DFT results

HSE06 (relaxed in HSE06) predicts that molecular O₂ at an interstitial site in a-In₂O₃ (site bordering a void, geometry at charge 0: spin-triplet O₂, both O atoms without metal bonds) (remark: a learned potential made the glass; not checked against measurements, and a related check on crystals missed; one site in one model; includes a lasting rearrangement of the glass) has a trap depth Ec − Et (0/2−) of -0.15 eV and a trap depth Ec − Et (−/2−) of 0.10 eV.
DD-PBE0 gives V_O defect in amorphous In-Ga-Zn oxide, In/Ga/Zn = 2/3/1 (174-atom supercell, sample 2) (remark: a learned potential made the glass; not checked against measurements) an energy of the conduction band minimum relative to the (+2/0) transition level, between each charge state's most favourable site of 0.16 eV.
HSE06 (relaxed in HSE06) gives V_O defect in amorphous In-Ga-Zn oxide, In/Ga/Zn = 3/2/1 (mean across sites) (remark: a learned potential made the glass; not checked against measurements; the RPA puts such levels lower in energy; some of its traps are shallow in r2SCAN, and may ionise in a larger cell) a trap depth Ec − Et (2+/0) of -0.22 eV, an Ec − E(+2/0), both charge states taken after any downhill hop of -0.42 eV and a (+2/0) level depth below EC, both charge states fixed at one site of -0.08 eV.
r2SCAN gives a molecule of O₂ occupying an interstice of a low-density amorphous InGaZnO₄ network (mass density 4.75 g/cm³) (site by a void, relaxed structure for q = 0: triplet O₂, r(O–Zn) = 2.49 Å at one end, no O–metal bond at the other) (remark: a learned potential made the glass; not checked against measurements, and a related check on crystals missed; one site in one model) a trap depth Ec − Et (0/2−) of 0.08 eV, a trap depth Ec − Et (0/−) of 0.39 eV and a trap depth Ec − Et (−/2−) of -0.23 eV.
HSE06 gives hydrogen interstitial (H_i) in a-In-Ga-Zn-O with In:Ga:Zn = 2:1:1 (171-atom supercell, sample 7) (remark: a learned potential made the glass; not checked against measurements; the RPA puts such levels lower in energy) a thermodynamic transition level (+1/-1) below EC (most favorable site per charge state, only hydride configurations at q = -1) of -0.89 eV and an energy of the conduction band minimum relative to the (+1/-1) transition level, between each charge state's most favourable site of -0.51 eV.
r2SCAN gives a hole-induced peroxide defect (self-trapped holes, net charge +2) in amorphous In-Ga-Zn oxide of atomic ratio In:Ga:Zn = 1:1:2 (in a few-Å radius around an O site at the VB edge, original nearest neighbors Ga 1.84 Å, Zn 1.91 Å, Zn 1.97 Å) (remark: a learned potential made the glass; not checked against measurements, and a related check on crystals missed; one site in one model; the holes would rather be in the valence band) a trap depth Ec − Et (2+/0) of 1.56 eV and a trap level Et − Ev (2+/0) of -0.27 eV.
r2SCAN gives interstitial O in amorphous Ga2O3 (at a site where it rests at charge 0 as a peroxide ion, with O bonded to Ga at 1.86 Å, Ga at 2.16 Å, and O bonded to Ga at 1.90 Å, Ga at 2.16 Å) (remark: a learned potential made the glass; not checked against measurements, and a related check on crystals missed; a single hole may be bound too weakly; one site in one model) a trap depth Ec − Et (0/−) of 0.57 eV, a trap depth Ec − Et (−/2−) of 1.50 eV, a trap level Et − Ev (0/−) of 1.95 eV and a trap level Et − Ev (−/2−) of 1.02 eV.
r2SCAN gives interstitial H in amorphous In-Ga-Zn oxide (In:Ga:Zn = 3:1:1) (168-atom sample no. 8) (remark: a learned potential made the glass; not checked against measurements; the RPA puts such levels lower in energy) a thermodynamic transition level (+1/-1) below EC (most favorable site per charge state, only hydride configurations at q = -1) of -1.47 eV.